Relaxed structures from a DFT study of a Si dangling bond (backed by three O) near the interface of SiO2 on the polar faces of 4H-SiC

They can include metastable forms and reference structures, such as a clean host or a free molecule. Learned potentials proposed many of the starting structures, and made any amorphous part.

A reaction's end (C91H9O63SSi120, net moment 1 μB), relaxed in r2SCAN:
284
Lattice="11.0972 0 0 -0.4268 11.089 0 -0.8096 0.6209 25.9901" pbc="T T T"
C 4.053 4.63 0.516
C 4.929 1.632 0.643
C 3.164 7.624 0.627
C 7.956 1.041 0.731
C 0.966 5.301 0.724
C 6.154 6.863 0.709
C 8.273 9.029 0.701
C 10.847 0.112 0.757
C 1.882 2.381 0.755
C 10.009 3.051 0.779
C 7.028 3.889 0.776
C 9.179 6.067 0.812
C 0.178 8.289 0.798
C 5.3 9.815 0.779
C 2.313 10.56 0.752
Si 3.621 2.894 1.235
Si 2.747 5.853 1.171
Si 6.592 2.174 1.345
Si 5.735 5.129 1.296
Si 4.872 8.085 1.332
Si 1.89 8.818 1.339
Si 7.029 10.321 1.266
Si 1.455 0.661 1.373
Si 0.601 3.578 1.377
Si 8.733 4.317 1.386
Si -0.23 6.585 1.431
Si 7.851 7.322 1.351
Si 9.979 9.5 1.373
Si 4.03 11.041 1.357
Si 9.629 1.365 1.488
C 2.746 5.843 3.124
C 6.591 2.151 3.232
C 3.616 2.897 3.161
C 5.725 5.111 3.195
C 7.873 7.32 3.233
C 4.874 8.073 3.215
C 1.901 8.806 3.228
C 7.03 10.312 3.187
C 4.031 11.036 3.237
C 1.465 0.668 3.255
C 9.598 1.388 3.324
C 0.615 3.609 3.257
C 8.732 4.356 3.259
C -0.225 6.572 3.284
C 9.997 9.522 3.254
Si 5.306 3.386 3.84
Si 2.337 4.125 3.818
Si 4.445 6.341 3.821
Si 1.493 7.073 3.848
Si 6.588 8.572 3.833
Si 6.167 0.429 3.857
Si 3.181 1.178 3.853
Si 0.207 1.896 3.915
Si 8.295 2.632 3.885
Si 10.442 4.844 3.887
Si 7.435 5.595 3.852
Si 9.579 7.805 3.885
Si 3.602 9.307 3.862
Si 0.615 10.027 3.876
Si 8.723 10.751 3.893
C 5.31 3.381 5.741
C 2.34 4.126 5.73
C 7.44 5.597 5.743
C 4.451 6.344 5.726
C 1.491 7.075 5.744
C 6.587 8.567 5.733
C 6.167 0.418 5.75
C 3.181 1.173 5.756
C 0.198 1.898 5.79
C 8.295 2.633 5.766
C 10.441 4.851 5.766
C 9.582 7.809 5.768
C 3.604 9.305 5.756
C 0.619 10.031 5.771
C 8.722 10.756 5.775
Si 1.479 0.67 6.401
Si 9.577 1.397 6.384
Si 6.583 2.139 6.375
Si 3.61 2.894 6.383
Si 0.637 3.63 6.378
Si 8.726 4.362 6.37
Si 5.727 5.112 6.359
Si 2.76 5.846 6.38
Si -0.219 6.58 6.37
Si 7.862 7.329 6.361
Si 4.882 8.068 6.369
Si 1.905 8.8 6.387
Si 10.008 9.533 6.397
Si 7.013 10.279 6.393
Si 4.034 11.027 6.388
C 8.73 4.361 8.248
C 5.725 5.115 8.242
C -0.214 6.586 8.246
C 7.861 7.336 8.237
C 1.477 0.674 8.29
C 9.576 1.395 8.257
C 6.58 2.131 8.258
C 3.611 2.889 8.283
C 0.642 3.632 8.257
C 2.757 5.846 8.278
C 4.885 8.068 8.264
C 1.905 8.801 8.278
C 10.01 9.539 8.281
C 7.013 10.283 8.285
C 4.033 11.024 8.284
Si 6.991 3.862 8.837
Si 9.161 6.118 8.829
Si 7.873 0.921 8.915
Si 4.881 1.656 8.937
Si 1.907 2.405 8.924
Si 10.038 3.111 8.852
Si 4.032 4.613 8.917
Si 1.051 5.35 8.911
Si 6.162 6.836 8.889
Si 3.187 7.57 8.917
Si 0.196 8.305 8.903
Si 8.295 9.05 8.904
Si 5.307 9.788 8.921
Si 2.329 10.527 8.916
Si -0.666 11.27 8.909
C 10.05 3.1 10.714
C 6.984 3.854 10.688
C 9.16 6.125 10.678
C 7.877 0.927 10.825
C 1.905 2.414 10.83
C 4.036 4.614 10.824
C 1.05 5.348 10.822
C 6.165 6.835 10.786
C 3.191 7.573 10.824
C 0.192 8.3 10.794
C 8.294 9.05 10.8
C 5.308 9.789 10.826
C 2.325 10.529 10.805
C -0.669 11.279 10.801
C 4.878 1.655 10.866
Si 8.731 4.36 11.108
Si 1.47 0.68 11.414
Si 6.605 2.169 11.448
Si 5.77 5.097 11.391
Si -0.259 6.566 11.403
Si 7.88 7.304 11.394
Si 1.895 8.804 11.424
Si 10.012 9.548 11.402
Si 7.019 10.285 11.445
Si 9.586 1.431 11.456
Si 3.598 2.905 11.499
Si 0.602 3.627 11.461
Si 2.762 5.849 11.458
Si 4.901 8.066 11.466
Si 4.02 11.003 11.48
C 8.738 4.345 12.832
C 1.475 0.682 13.272
C 5.813 5.084 13.271
C -0.286 6.539 13.306
C 7.899 7.276 13.292
C 1.877 8.802 13.3
C 10.015 9.565 13.272
C 7.019 10.286 13.335
C 9.583 1.459 13.436
C 6.619 2.182 13.377
C 0.564 3.632 13.419
C 2.781 5.864 13.364
C 4.919 8.061 13.41
C 4.018 10.986 13.402
C 3.579 2.924 13.459
Si 7.634 5.443 13.806
Si 8.353 2.885 13.888
Si 10.193 4.799 13.861
Si 4.553 6.305 13.922
Si 1.42 7.078 13.905
Si 9.595 7.821 13.856
Si 0.617 10.051 13.895
Si 8.728 10.785 13.937
Si 6.167 0.438 13.963
Si 3.162 1.152 13.967
Si 0.224 1.879 14.002
Si 5.343 3.413 13.954
Si 2.248 4.2 14.05
Si 6.662 8.533 13.974
Si 3.556 9.223 14.037
C 8.715 4.412 15.157
H 1.261 7.15 15.353
O 9.54 7.956 15.487
O 0.673 10.219 15.542
O 6.047 0.473 15.577
O 2.96 1.036 15.601
O 5.493 3.611 15.588
O 4.795 6.168 15.552
O 6.993 8.572 15.608
O 8.735 10.532 15.57
O 0.43 1.666 15.664
O 2.007 4.485 15.671
O 3.331 8.955 15.656
Si 8.493 9.021 16.141
Si 1.535 0.552 16.231
H 8.693 4.451 16.243
Si 5.189 4.909 16.503
Si 6.238 0.763 17.139
H 10.396 1.727 17.095
Si 2.41 5.144 17.106
O 2.458 6.759 17.098
Si 3.087 8.259 17.117
O 7.445 1.821 17.311
O 3.896 4.584 17.416
O 6.319 5.257 17.601
O 8.784 8.973 17.705
O 4.896 1.424 17.784
O 4.552 8.204 17.787
O 6.146 10.409 17.809
O 1.228 11.512 17.832
O 10.006 1.501 17.952
O 2.091 9.111 18.067
O 1.507 4.601 18.334
Si 8.612 2.158 18.382
O 8.765 3.778 18.51
Si 5.612 9.097 18.602
O 8.973 6.491 18.691
Si 8.409 7.997 18.934
Si 1.483 10.331 18.944
O 6.795 8.075 19.014
Si 4.55 2.225 19.155
Si 5.922 5.032 19.19
O 2.987 2.612 19.256
O 5.489 3.496 19.395
Si 8.73 5.084 19.472
H 4.859 5.963 19.614
Si 1.877 3.707 19.652
O 0.07 10.025 19.654
O 8.148 1.463 19.772
O 4.902 9.656 19.923
O 7.243 5.226 20.1
O 0.518 3 20.184
O 2.515 10.675 20.166
O 9.053 8.592 20.276
O 4.936 1.222 20.352
O 9.808 4.88 20.649
Si 4.064 10.796 20.671
Si -1.003 9.699 20.819
O 2.433 4.631 20.89
Si 8.663 1.172 21.273
Si -0.515 3.606 21.294
O 9.251 10.994 21.304
S 4.696 7.088 21.521
O 9.516 2.482 21.722
O 1.039 6.691 21.756
H 4.884 5.815 21.897
O -0.229 9.033 22.077
O 7.347 0.933 22.208
Si 1.655 5.25 22.181
O 4.529 10.649 22.218
O 0.412 4.214 22.497
Si 0.192 7.64 22.756
Si 5.622 11.516 23.064
O 9.959 6.806 23.205
O 2.507 5.494 23.54
O 5.211 1.562 23.824
O 1.142 7.916 24.046
O 8.828 4.464 24.095
O 4.117 3.703 24.228
O 9.758 2.034 24.313
O 3.939 8.193 24.291
O 6.68 8.242 24.297
O 2.382 10.119 24.331
O 8.708 10.375 24.332
O 6.162 10.651 24.305
O -0.004 11.244 24.328
O 2.617 1.588 24.364
O 5.064 5.986 24.351
Si 9.587 5.881 24.469
Si 3.66 5.168 24.632
Si 4.074 2.203 24.748
Si 5.321 7.516 24.834
Si 2.435 8.564 24.768
Si 7.317 9.671 24.838
Si 1.495 11.323 24.9
Si 9.629 11.629 24.883
Si 8.792 3.126 25.041
O 7.438 2.145 25.322
O -0.097 5.665 25.283
O 8.546 6.765 25.354
H 0.993 3.014 25.65
H 6.249 4.499 25.672
H -0.651 8.863 25.692
H 4.457 10.446 25.676

A reaction's end (C91H9O63SSi120, net moment 1 μB), relaxed in r2SCAN:
284
Lattice="11.0972 0 0 -0.4268 11.089 0 -0.8096 0.6209 25.9901" pbc="T T T"
C 4.056 4.63 0.507
C 4.928 1.63 0.642
C 3.164 7.624 0.62
C 7.953 1.04 0.73
C 0.964 5.3 0.719
C 6.15 6.86 0.692
C 8.27 9.025 0.694
C 2.311 10.56 0.75
C 10.844 0.111 0.754
C 1.88 2.381 0.753
C 10.006 3.05 0.777
C 7.027 3.889 0.772
C 9.176 6.066 0.811
C 0.177 8.288 0.795
C 5.297 9.814 0.776
Si 3.62 2.893 1.231
Si 2.746 5.852 1.163
Si 6.59 2.173 1.343
Si 5.733 5.128 1.291
Si 7.846 7.32 1.346
Si 4.871 8.083 1.326
Si 1.889 8.818 1.335
Si 7.027 10.319 1.263
Si 1.452 0.66 1.372
Si 0.599 3.578 1.375
Si 8.731 4.316 1.384
Si -0.232 6.585 1.428
Si 9.977 9.499 1.369
Si 4.027 11.04 1.356
Si 9.627 1.364 1.487
C 2.745 5.843 3.119
C 6.589 2.151 3.23
C 3.615 2.897 3.158
C 5.724 5.112 3.191
C 7.87 7.319 3.229
C 4.873 8.072 3.21
C 1.9 8.806 3.225
C 7.029 10.312 3.184
C 4.03 11.035 3.235
C 1.463 0.668 3.253
C 9.597 1.388 3.323
C 0.614 3.609 3.255
C 8.731 4.356 3.257
C -0.226 6.572 3.282
C 9.995 9.521 3.251
Si 5.305 3.387 3.838
Si 2.336 4.126 3.815
Si 4.444 6.341 3.818
Si 1.492 7.072 3.845
Si 6.587 8.571 3.831
Si 6.166 0.429 3.855
Si 3.18 1.178 3.852
Si 0.205 1.896 3.914
Si 8.294 2.633 3.885
Si 10.441 4.844 3.886
Si 7.434 5.595 3.85
Si 9.577 7.805 3.882
Si 3.602 9.307 3.859
Si 0.614 10.027 3.874
Si 8.721 10.751 3.892
C 6.167 0.419 5.749
C 5.31 3.383 5.74
C 2.34 4.127 5.729
C 7.439 5.598 5.742
C 4.45 6.345 5.724
C 1.49 7.075 5.742
C 6.587 8.568 5.732
C 3.181 1.175 5.755
C 0.197 1.899 5.789
C 8.294 2.634 5.766
C 10.44 4.851 5.765
C 9.581 7.809 5.766
C 3.604 9.306 5.755
C 0.618 10.031 5.769
C 8.721 10.757 5.774
Si 1.478 0.671 6.4
Si 9.576 1.398 6.384
Si 6.583 2.14 6.375
Si 3.61 2.895 6.384
Si 0.637 3.631 6.378
Si 8.725 4.363 6.37
Si 5.726 5.113 6.359
Si 2.76 5.846 6.379
Si -0.219 6.581 6.369
Si 7.862 7.33 6.361
Si 4.881 8.069 6.369
Si 1.905 8.8 6.386
Si 10.007 9.534 6.396
Si 7.012 10.28 6.393
Si 4.034 11.028 6.387
C 8.729 4.363 8.248
C 5.725 5.117 8.243
C -0.214 6.587 8.246
C 7.86 7.338 8.237
C 1.478 0.676 8.29
C 9.575 1.397 8.257
C 6.58 2.133 8.259
C 3.612 2.892 8.284
C 0.643 3.633 8.258
C 2.758 5.847 8.279
C 4.885 8.069 8.265
C 1.906 8.802 8.278
C 10.01 9.541 8.28
C 7.013 10.285 8.285
C 4.033 11.026 8.285
Si 6.991 3.865 8.84
Si 9.161 6.12 8.829
Si 7.873 0.924 8.917
Si 4.881 1.658 8.94
Si 1.909 2.407 8.926
Si 10.038 3.113 8.852
Si 4.032 4.614 8.92
Si 1.052 5.352 8.912
Si 6.163 6.837 8.891
Si 3.188 7.571 8.918
Si 0.197 8.307 8.902
Si 8.295 9.052 8.905
Si 5.307 9.79 8.923
Si 2.33 10.528 8.916
Si -0.665 11.273 8.909
C 10.05 3.103 10.714
C 6.984 3.857 10.691
C 9.162 6.128 10.679
C 7.877 0.93 10.828
C 1.908 2.417 10.834
C 4.037 4.617 10.83
C 1.052 5.35 10.823
C 6.166 6.837 10.789
C 3.193 7.574 10.826
C 0.193 8.303 10.792
C 8.295 9.053 10.8
C 5.309 9.791 10.828
C 2.326 10.531 10.804
C -0.668 11.283 10.801
C 4.879 1.659 10.871
Si 8.732 4.363 11.11
Si 1.472 0.683 11.415
Si 5.771 5.101 11.399
Si -0.257 6.569 11.403
Si 7.881 7.307 11.395
Si 1.896 8.806 11.424
Si 10.014 9.551 11.4
Si 7.019 10.287 11.447
Si 9.587 1.434 11.457
Si 6.605 2.173 11.455
Si 3.601 2.91 11.51
Si 0.604 3.629 11.462
Si 2.764 5.851 11.465
Si 4.902 8.067 11.471
Si 4.02 11.006 11.482
C 8.739 4.349 12.834
C 1.478 0.686 13.273
C 5.816 5.091 13.281
C -0.282 6.542 13.305
C 7.902 7.28 13.293
C 1.878 8.805 13.298
C 10.017 9.568 13.269
C 7.02 10.29 13.339
C 9.586 1.462 13.436
C 6.621 2.188 13.387
C 0.564 3.634 13.416
C 2.783 5.867 13.374
C 4.922 8.063 13.418
C 4.019 10.988 13.402
C 3.584 2.932 13.481
Si 7.638 5.448 13.81
Si 8.357 2.889 13.891
Si 10.196 4.802 13.862
Si 4.554 6.307 13.939
Si 1.421 7.083 13.91
Si 9.599 7.824 13.851
Si 0.619 10.054 13.893
Si 8.731 10.789 13.935
Si 6.166 0.441 13.966
Si 3.166 1.155 13.971
Si 0.227 1.882 14
Si 5.354 3.424 13.98
Si 6.667 8.537 13.98
Si 3.556 9.224 14.036
Si 2.24 4.207 14.063
C 8.721 4.418 15.159
H 1.261 7.161 15.358
O 9.552 7.957 15.481
O 0.672 10.22 15.54
O 6.028 0.476 15.579
O 2.964 1.032 15.604
O 5.542 3.641 15.613
O 4.789 6.168 15.571
O 7.008 8.576 15.613
O 8.745 10.537 15.569
O 0.435 1.668 15.663
O 1.954 4.5 15.677
O 3.32 8.945 15.65
Si 8.511 9.025 16.139
Si 1.536 0.551 16.229
H 8.703 4.456 16.245
Si 5.171 4.917 16.542
Si 6.229 0.777 17.138
H 10.396 1.713 17.079
Si 2.386 5.127 17.122
O 2.474 6.744 17.115
Si 3.091 8.251 17.114
O 7.444 1.831 17.29
O 3.857 4.519 17.389
O 6.22 5.33 17.704
O 8.831 8.972 17.698
O 4.896 1.445 17.79
O 4.567 8.232 17.764
O 6.147 10.432 17.816
O 1.231 11.508 17.829
O 10.002 1.48 17.933
O 2.092 9.106 18.061
Si 8.612 2.144 18.364
O 1.49 4.582 18.361
O 8.773 3.764 18.489
Si 5.623 9.112 18.602
O 8.948 6.471 18.672
Si 8.431 7.994 18.918
Si 1.485 10.326 18.937
O 6.826 8.113 18.991
Si 4.538 2.227 19.169
H 0.471 7.147 19.18
O 2.968 2.59 19.27
Si 5.9 5.048 19.302
O 5.465 3.504 19.429
Si 8.74 5.063 19.458
O 0.07 10.036 19.65
O 8.141 1.441 19.748
Si 1.841 3.664 19.671
O 4.918 9.649 19.935
O 7.278 5.167 20.139
O 0.481 2.944 20.194
S 4.521 6.385 20.154
O 2.518 10.655 20.162
O 9.078 8.563 20.271
O 4.93 1.212 20.356
O 9.834 4.866 20.623
Si 4.064 10.783 20.671
Si -0.997 9.689 20.811
O 2.356 4.532 20.959
Si 8.639 1.145 21.254
Si -0.549 3.572 21.295
H 4.629 5.727 21.322
O 9.238 10.974 21.294
O 9.463 2.468 21.717
O 1.033 6.652 21.782
O -0.213 9.022 22.066
O 7.325 0.9 22.186
Si 1.589 5.189 22.224
O 4.508 10.634 22.223
O 0.335 4.175 22.537
Si 0.188 7.63 22.758
Si 5.607 11.501 23.06
O 9.946 6.809 23.204
O 2.489 5.461 23.544
O 5.204 1.551 23.82
O 1.139 7.912 24.045
O 8.81 4.467 24.099
O 4.137 3.699 24.23
O 9.751 2.035 24.31
O 5.053 5.996 24.294
O 3.929 8.193 24.262
O 6.669 8.243 24.272
O 2.375 10.121 24.327
O 8.703 10.375 24.327
O 6.155 10.649 24.306
O -0.009 11.247 24.324
O 2.613 1.593 24.364
Si 9.574 5.881 24.468
Si 3.667 5.163 24.62
Si 4.074 2.199 24.747
Si 5.309 7.516 24.813
Si 2.433 8.566 24.761
Si 7.312 9.666 24.831
Si 1.49 11.326 24.897
Si 9.623 11.63 24.88
Si 8.785 3.125 25.04
O 7.431 2.145 25.32
O -0.107 5.665 25.279
O 8.537 6.77 25.352
H 0.99 3.014 25.647
H 6.248 4.497 25.667
H -0.652 8.862 25.689
H 4.455 10.446 25.673

A reaction's end (C91H9O63SSi120, net moment 1 μB), relaxed in HSE06:
284
Lattice="11.0972 0 0 -0.4268 11.089 0 -0.8096 0.6209 25.9901" pbc="T T T"
C 4.05 4.631 0.53
C 3.158 7.626 0.646
C 7.956 1.048 0.744
C 4.929 1.633 0.661
C 0.96 5.301 0.735
C 6.147 6.865 0.728
C 8.264 9.032 0.713
C 10.843 0.115 0.778
C 1.88 2.381 0.775
C 10.007 3.052 0.803
C 7.025 3.891 0.794
C 9.175 6.069 0.818
C 0.174 8.291 0.817
C 5.298 9.817 0.793
C 2.31 10.562 0.773
Si 2.742 5.852 1.187
Si 3.62 2.895 1.251
Si 5.729 5.129 1.311
Si 4.866 8.088 1.349
Si 7.026 10.328 1.283
Si 1.452 0.662 1.394
Si 6.59 2.176 1.365
Si 0.6 3.579 1.398
Si 8.73 4.32 1.403
Si -0.234 6.586 1.448
Si 7.847 7.323 1.364
Si 1.886 8.82 1.358
Si 9.974 9.501 1.388
Si 4.027 11.043 1.373
Si 9.626 1.366 1.51
C 2.744 5.843 3.135
C 6.588 2.151 3.247
C 3.615 2.897 3.173
C 5.721 5.112 3.207
C 7.87 7.321 3.243
C 4.87 8.074 3.228
C 1.898 8.806 3.242
C 7.028 10.313 3.199
C 4.029 11.036 3.25
C 1.462 0.668 3.27
C 9.596 1.388 3.342
C 0.613 3.609 3.273
C 8.73 4.358 3.272
C -0.228 6.572 3.299
C 9.993 9.522 3.267
Si 2.336 4.126 3.829
Si 4.442 6.342 3.831
Si 6.586 8.573 3.842
Si 6.165 0.429 3.868
Si 3.179 1.178 3.864
Si 0.205 1.896 3.928
Si 8.293 2.634 3.897
Si 5.304 3.387 3.851
Si 10.44 4.844 3.899
Si 7.432 5.595 3.861
Si 1.491 7.073 3.858
Si 9.576 7.805 3.895
Si 3.6 9.308 3.873
Si 0.612 10.027 3.887
Si 8.72 10.751 3.905
C 5.308 3.381 5.748
C 2.34 4.126 5.736
C 7.438 5.596 5.749
C 4.449 6.344 5.731
C 6.585 8.566 5.738
C 6.165 0.417 5.757
C 3.18 1.173 5.763
C 0.197 1.898 5.799
C 8.293 2.632 5.774
C 10.439 4.85 5.774
C 1.49 7.074 5.75
C 9.581 7.808 5.774
C 3.602 9.305 5.764
C 0.617 10.03 5.778
C 8.719 10.755 5.782
Si 1.478 0.669 6.405
Si 9.575 1.396 6.387
Si 6.581 2.138 6.378
Si 3.609 2.893 6.388
Si 0.637 3.629 6.382
Si 8.724 4.362 6.374
Si 5.725 5.112 6.361
Si 2.759 5.845 6.384
Si -0.219 6.579 6.372
Si 7.86 7.329 6.363
Si 4.88 8.068 6.372
Si 1.903 8.799 6.391
Si 10.006 9.532 6.401
Si 7.011 10.278 6.397
Si 4.033 11.027 6.392
C 8.729 4.36 8.248
C 5.723 5.114 8.241
C -0.214 6.584 8.245
C 7.859 7.335 8.236
C 1.477 0.672 8.291
C 9.575 1.393 8.256
C 6.578 2.128 8.258
C 3.611 2.887 8.284
C 0.643 3.63 8.257
C 2.757 5.844 8.279
C 4.884 8.066 8.264
C 1.905 8.799 8.279
C 10.009 9.537 8.282
C 7.011 10.281 8.286
C 4.032 11.023 8.286
Si 10.039 3.108 8.846
Si 6.99 3.86 8.831
Si 9.161 6.118 8.823
Si 7.873 0.92 8.913
Si 4.88 1.654 8.937
Si 1.907 2.403 8.922
Si 4.031 4.61 8.915
Si 1.051 5.348 8.91
Si 6.162 6.834 8.886
Si 3.187 7.568 8.915
Si 0.196 8.303 8.9
Si 8.294 9.048 8.902
Si 5.306 9.786 8.92
Si 2.329 10.525 8.914
Si -0.666 11.268 8.906
C 10.052 3.096 10.704
C 6.983 3.85 10.678
C 9.162 6.124 10.668
C 7.878 0.924 10.818
C 1.905 2.412 10.824
C 4.037 4.611 10.818
C 1.051 5.344 10.816
C 6.165 6.833 10.779
C 3.192 7.57 10.818
C 0.193 8.297 10.787
C 8.294 9.047 10.793
C 5.308 9.786 10.821
C 2.326 10.526 10.8
C -0.669 11.276 10.794
C 4.878 1.652 10.861
Si 8.732 4.357 11.085
Si 1.47 0.677 11.403
Si 9.586 1.428 11.448
Si 6.606 2.166 11.439
Si 5.771 5.094 11.38
Si 2.764 5.845 11.45
Si -0.258 6.562 11.393
Si 7.881 7.301 11.383
Si 1.896 8.801 11.415
Si 10.013 9.544 11.39
Si 7.019 10.283 11.435
Si 3.598 2.903 11.493
Si 0.603 3.623 11.454
Si 4.901 8.062 11.46
Si 4.021 11 11.474
C 8.74 4.341 12.807
C 1.475 0.679 13.259
C 5.818 5.081 13.254
C -0.284 6.532 13.292
C 7.9 7.27 13.277
C 1.878 8.797 13.288
C 10.016 9.559 13.256
C 7.019 10.283 13.322
C 9.583 1.456 13.421
C 6.622 2.179 13.361
C 3.579 2.922 13.448
C 0.564 3.628 13.405
C 2.786 5.86 13.353
C 4.921 8.056 13.4
C 4.019 10.982 13.394
Si 10.192 4.793 13.839
Si 7.637 5.436 13.783
Si 9.596 7.815 13.836
Si 8.354 2.884 13.863
Si 5.347 3.411 13.936
Si 4.559 6.296 13.914
Si 1.422 7.072 13.89
Si 0.618 10.047 13.877
Si 8.73 10.779 13.917
Si 6.168 0.437 13.953
Si 3.161 1.149 13.952
Si 0.224 1.875 13.986
Si 2.247 4.199 14.037
Si 6.666 8.529 13.955
Si 3.557 9.218 14.023
C 8.717 4.406 15.123
H 1.266 7.143 15.338
O 4.81 6.152 15.537
O 9.544 7.948 15.465
O 0.672 10.214 15.521
O 8.741 10.522 15.547
O 6.052 0.479 15.568
O 2.954 1.03 15.582
O 0.429 1.657 15.646
O 5.508 3.605 15.561
O 6.999 8.57 15.585
O 3.331 8.949 15.642
O 1.994 4.49 15.653
Si 8.497 9.013 16.112
Si 1.532 0.545 16.208
H 8.694 4.446 16.207
Si 5.213 4.894 16.493
Si 6.226 0.791 17.127
H 10.402 1.746 17.084
Si 2.425 5.138 17.084
O 2.475 6.753 17.08
Si 3.086 8.256 17.1
O 7.462 1.809 17.3
O 3.9 4.559 17.375
O 6.338 5.218 17.589
O 8.776 8.965 17.677
O 4.903 1.491 17.757
O 4.541 8.225 17.791
O 6.095 10.44 17.823
O 1.229 11.492 17.808
O 10.017 1.524 17.941
O 2.08 9.091 18.058
O 1.533 4.615 18.329
Si 8.617 2.164 18.372
O 8.759 3.78 18.495
Si 5.604 9.114 18.601
O 8.966 6.493 18.678
Si 8.41 7.997 18.911
Si 1.485 10.323 18.926
O 6.798 8.109 19.018
Si 4.563 2.262 19.149
Si 5.852 5.103 19.21
O 2.994 2.627 19.279
O 5.486 3.527 19.431
Si 8.701 5.084 19.454
Si 1.884 3.726 19.651
O 0.084 10.026 19.662
O 8.166 1.464 19.762
O 4.905 9.617 19.957
O 7.23 5.248 20.087
O 2.531 10.661 20.139
O 0.523 3.023 20.173
O 9.061 8.593 20.249
O 4.954 1.206 20.301
H 3.958 7.248 20.451
O 9.782 4.869 20.632
Si 4.072 10.8 20.654
Si -1.001 9.694 20.81
O 2.414 4.66 20.898
Si 8.668 1.168 21.262
Si -0.528 3.607 21.273
O 9.242 10.979 21.295
S 4.677 6.576 21.356
H 5.641 7.506 21.378
O 9.533 2.465 21.715
O 1.051 6.692 21.788
O -0.243 9.014 22.072
O 7.349 0.938 22.196
Si 1.632 5.233 22.206
O 4.528 10.681 22.205
O 0.385 4.209 22.489
Si 0.188 7.639 22.776
Si 5.625 11.533 23.059
O 9.962 6.798 23.23
O 2.483 5.458 23.564
O 5.216 1.565 23.838
O 8.821 4.465 24.131
O 1.135 7.928 24.061
O 9.741 2.032 24.334
O 4.128 3.702 24.252
O 3.926 8.197 24.31
O 6.658 8.247 24.307
O 6.166 10.654 24.289
O 2.623 1.588 24.386
O 5.056 5.994 24.367
O 2.37 10.122 24.353
O 8.707 10.374 24.361
O -0.008 11.259 24.352
Si 9.582 5.88 24.497
Si 3.66 5.165 24.642
Si 4.079 2.203 24.765
Si 2.427 8.57 24.789
Si 5.301 7.519 24.859
Si 7.306 9.675 24.85
Si 1.491 11.329 24.922
Si 9.623 11.632 24.907
Si 8.787 3.124 25.07
O -0.109 5.671 25.315
O 7.435 2.148 25.359
O 8.543 6.766 25.377
H 0.991 3.012 25.671
H 6.243 4.499 25.691
H -0.653 8.867 25.713
H 4.458 10.448 25.691
